Calculated properties

ZrAl3-type MnPd3, (116) slab
functional: r2SCAN
surface formation energy: 1.7 J/m2

MnCo (Pm-3m, cubic), (110) slab
functional: r2SCAN
electron work function: 4.3 eV

MnRu3 (P63/mmc), no spin
functional: r2SCAN
V/N: 13 Å^3/atom

AgZn2AlS4 (I-42m, tetragonal), (001) slab
functional: r2SCAN
surface formation energy: 0.6 J/m2

TiPd2Al3 (P4/mmm, tetragonal)
functional: r2SCAN
ΔH_f: -0.7 eV atom⁻¹

MgCd2ZnTe4 (I-4, tetragonal)
functional: DD-r2SCANH with spin-orbit coupling
difference between the lowest direct and fundamental band gaps (E_dir − E_g) in DD-r2SCANH: 0.00 eV

CsTb2CuSe4 (Cmcm, orthorhombic)
functional: HSE06
remark: 4f levels left out
theoretical VBM–CBM gap: 1.8 eV

AgAsO2 (P2_1, monoclinic), (100) slab
functional: r2SCAN
surface formation energy: 0.2 J/m2

Li2CN2 (I4/mmm, tetragonal)
functional: r2SCAN
theoretical VBM–CBM gap: 4.0 eV

MgPdBe4 (F-43m, cubic)
functional: r2SCAN
V/N: 10 Å^3/atom

SrAu2SnS4 (I222, orthorhombic)
functional: the RPA on formation and cohesion (on r2SCAN's orbitals)
remark: from white Sn
RPA energy of formation ΔE_f: -0.79 eV atom⁻¹

In3AlN4 (I-42m, tetragonal), (112) slab
functional: r2SCAN
remark: may be polar
surface formation energy: 2.4 J/m2

MnVTe3 (P2_1/m, monoclinic)
functional: r2SCAN
theoretical VBM–CBM gap: 0.0 eV

Ga2Te2S (Imm2)
functional: r2SCAN+rVV10
magnetic moment: 0.0 Bohr magnetons per atom

MoPt (Pmma)
functional: r2SCAN
magnetic moment: 0.0 Bohr magnetons per atom

Zn2Al2S5 (P2_1, monoclinic)
functional: derived from G₀W₀@HSE06
G₀W₀ quasiparticle gap opening relative to HSE06: 0.75 eV